Computed values

compound & symmetry & experimental value & functional & result \\
\hline
SnSrSiO$_{5}$ & C2/c & - & r2SCAN meta-GGA & D$_{calc}$ 5.05 g/cm3; energy of cohesion 5.73 eV per atom \\
strontium tin selenide (SrSn$_{3}$Se$_{4}$) & Pm & - & optB86b-vdW & D$_{calc}$ 5.58 g/cm3; signed distance to the hull of all other phases (positive above) 12 meV/atom; electronic density of states at the Fermi level N(E$_{F}$) 0.00 per eV per atom \\
RbZnI3 & Cmc21 & - & r2SCAN+rVV10 & D$_{calc}$ 4.33 g/cm3; signed distance to the hull of all other phases (positive above) 20 meV/atom; energy of cohesion 2.47 eV per atom \\
Sc4MgAg3 & Pmmm & - & r2SCAN meta-GGA & D$_{calc}$ 5.32 g/cm3; signed distance to the hull of all other phases (positive above) 10 meV/atom; energy of cohesion 3.51 eV per atom; electronic density of states at the Fermi level N(E$_{F}$) 0.79 per eV per atom \\
L10 PdFe & - & - & r2SCAN meta-GGA & D$_{calc}$ 9.83 g/cm3; signed distance to the hull of all other phases (positive above) 4 meV/atom; energy of cohesion 4.49 eV per atom; electronic density of states at the Fermi level N(E$_{F}$) 0.61 per eV per atom \\
Mg2SnSiP4 & I-4 & - & r2SCAN meta-GGA & D$_{calc}$ 2.90 g/cm3; signed distance to the hull of all other phases (positive above) 4 meV/atom; energy of cohesion 3.58 eV per atom \\
Be2PN3 & Cmc21 & - & r2SCAN meta-GGA & D$_{calc}$ 3.23 g/cm3; signed distance to the hull of all other phases (positive above) -164 meV/atom; energy of cohesion 5.39 eV per atom \\
intermetallic MoCr$_{3}$ & Cmcm & - & DFT-LDA & D$_{calc}$ 8.74 g/cm3; signed distance to the hull of all other phases (positive above) 75 meV/atom; electronic density of states at the Fermi level N(E$_{F}$) 0.72 per eV per atom \\
barium lanthanum copper sulfide (BaLaCuS$_{3}$) & Pnma & - & r2SCAN meta-GGA & D$_{calc}$ 5.08 g/cm3; signed distance to the hull of all other phases (positive above) -49 meV/atom; energy of cohesion 5.11 eV per atom \\
Ba4In2Te2Se5 & Imm2 & - & r2SCAN meta-GGA & D$_{calc}$ 4.35 g/cm3; signed distance to the hull of all other phases (positive above) 73 meV/atom; energy of cohesion 3.96 eV per atom \\
platinum gold boride (Pt$_{3}$AuB) & P$\bar{6}$2m & - & r2SCAN meta-GGA & D$_{calc}$ 18.35 g/cm3; signed distance to the hull of all other phases (positive above) 53 meV/atom; energy of cohesion 5.49 eV per atom; electronic density of states at the Fermi level N(E$_{F}$) 0.39 per eV per atom \\
Y$_{4}$Sb$_{3}$Te & Pmmm & - & r2SCAN+rVV10 & D$_{calc}$ 5.99 g/cm3; signed distance to the hull of all other phases (positive above) 2 meV/atom; energy of cohesion 5.02 eV per atom; electronic density of states at the Fermi level N(E$_{F}$) 0.25 per eV per atom \\
intermetallic BaPd$_{2}$Cd$_{9}$ & I4$_{1}$/amd & - & r2SCAN meta-GGA & D$_{calc}$ 8.54 g/cm3; signed distance to the hull of all other phases (positive above) -10 meV/atom; energy of cohesion 1.99 eV per atom; electronic density of states at the Fermi level N(E$_{F}$) 0.57 per eV per atom \\
lanthanum tin telluride (La$_{8}$Sn$_{5}$Te) & I$\bar{4}$ & - & r2SCAN meta-GGA & D$_{calc}$ 6.44 g/cm3; signed distance to the hull of all other phases (positive above) 16 meV/atom; energy of cohesion 4.60 eV per atom; electronic density of states at the Fermi level N(E$_{F}$) 0.70 per eV per atom \\
ordered Hf$_{0.2}$Zr$_{0.8}$N & I4/m & - & r2SCAN meta-GGA & D$_{calc}$ 8.51 g/cm3; signed distance to the hull of all other phases (positive above) 30 meV/atom; energy of cohesion 7.24 eV per atom; electronic density of states at the Fermi level N(E$_{F}$) 0.32 per eV per atom \\
lanthanum yttrium carbide (La$_{2}$YC) & P$\bar{3}$m1 & - & r2SCAN meta-GGA & D$_{calc}$ 5.22 g/cm3; signed distance to the hull of all other phases (positive above) 177 meV/atom; energy of cohesion 4.96 eV per atom; electronic density of states at the Fermi level N(E$_{F}$) 0.71 per eV per atom \\
copper manganese oxide (Cu$_{6}$Mn$_{9}$O$_{20}$) & P$\bar{1}$ & - & r2SCAN+U & D$_{calc}$ 5.45 g/cm3; signed distance to the hull of all other phases (positive above) 23 meV/atom \\
AuAsO4 & C2/c & - & r2SCAN meta-GGA & D$_{calc}$ 6.04 g/cm3; signed distance to the hull of all other phases (positive above) -42 meV/atom; energy of cohesion 3.70 eV per atom \\
intermetallic SrPd$_{2}$Al$_{5}$ & P4mm & - & r2SCAN meta-GGA & D$_{calc}$ 4.66 g/cm3; signed distance to the hull of all other phases (positive above) 71 meV/atom; energy of cohesion 4.08 eV per atom; electronic density of states at the Fermi level N(E$_{F}$) 0.42 per eV per atom \\
intermetallic CaAgZn & C2/m & - & r2SCAN meta-GGA & D$_{calc}$ 5.41 g/cm3; signed distance to the hull of all other phases (positive above) 3 meV/atom; energy of cohesion 2.44 eV per atom; electronic density of states at the Fermi level N(E$_{F}$) 0.54 per eV per atom \\
RbBe$_{2}$BO$_{3}$F$_{2}$ & R32 & - & r2SCAN+rVV10 & D$_{calc}$ 3.05 g/cm3; signed distance to the hull of all other phases (positive above) -27 meV/atom; energy of cohesion 5.88 eV per atom \\
NaInS2 & R-3m & - & r2SCAN+rVV10 & D$_{calc}$ 4.07 g/cm3; signed distance to the hull of all other phases (positive above) -82 meV/atom; energy of cohesion 3.60 eV per atom \\
Ca6Mg2O & Fm-3m & - & r2SCAN meta-GGA & D$_{calc}$ 1.89 g/cm3; signed distance to the hull of all other phases (positive above) 68 meV/atom; energy of cohesion 2.78 eV per atom; electronic density of states at the Fermi level N(E$_{F}$) 0.87 per eV per atom \\
niobium telluride (Nb$_{5}$Te$_{4}$) & I4/m & - & r2SCAN meta-GGA & D$_{calc}$ 8.11 g/cm3; signed distance to the hull of all other phases (positive above) 17 meV/atom; energy of cohesion 5.03 eV per atom; electronic density of states at the Fermi level N(E$_{F}$) 0.57 per eV per atom \\
strontium gallium phosphide (Sr$_{3}$Ga$_{2}$P$_{4}$) & Pnnm & Sr3Ga2P4 (monoclinic, C2/c): density = 3.931 g/cm³ (single crystal, 200 K, X-ray density) & r2SCAN+rVV10 & D$_{calc}$ 3.92 g/cm3; signed distance to the hull of all other phases (positive above) 25 meV/atom; energy of cohesion 3.93 eV per atom \\
Si$_{3}$C & P$\bar{4}$m2 & - & r2SCAN meta-GGA & D$_{calc}$ 2.72 g/cm3; signed distance to the hull of all other phases (positive above) 412 meV/atom; electronic density of states at the Fermi level N(E$_{F}$) 0.07 per eV per atom \\
aluminum chromium selenide (AlCr$_{4}$Se$_{8}$) & F$\bar{4}$3m & - & r2SCAN meta-GGA & D$_{calc}$ 5.10 g/cm3; signed distance to the hull of all other phases (positive above) 11 meV/atom; energy of cohesion 3.74 eV per atom; electronic density of states at the Fermi level N(E$_{F}$) 0.68 per eV per atom \\
intermetallic V$_{8}$Ni & I4/mmm & - & r2SCAN meta-GGA & D$_{calc}$ 6.68 g/cm3; signed distance to the hull of all other phases (positive above) 4 meV/atom; energy of cohesion 4.74 eV per atom; electronic density of states at the Fermi level N(E$_{F}$) 0.90 per eV per atom \\
Suzuki phase MgLi$_{6}$Br$_{8}$ & - & - & r2SCAN meta-GGA & D$_{calc}$ 3.54 g/cm3; signed distance to the hull of all other phases (positive above) 4 meV/atom; energy of cohesion 3.19 eV per atom \\
NbMoTe4 & P-6m2 & - & rev-vdW-DF2 & D$_{calc}$ 7.50 g/cm3; signed distance to the hull of all other phases (positive above) 27 meV/atom; electronic density of states at the Fermi level N(E$_{F}$) 0.55 per eV per atom \\
intermetallic Li$_{2}$MgIn & Fm$\bar{3}$m & - & r2SCAN meta-GGA & D$_{calc}$ 3.42 g/cm3; signed distance to the hull of all other phases (positive above) 24 meV/atom; energy of cohesion 2.09 eV per atom; electronic density of states at the Fermi level N(E$_{F}$) 0.29 per eV per atom \\
lanthanum manganese phosphide (LaMn$_{2}$P$_{2}$) & I4/mmm & - & r2SCAN meta-GGA & D$_{calc}$ 5.57 g/cm3; signed distance to the hull of all other phases (positive above) 9 meV/atom; energy of cohesion 4.48 eV per atom; electronic density of states at the Fermi level N(E$_{F}$) 0.45 per eV per atom \\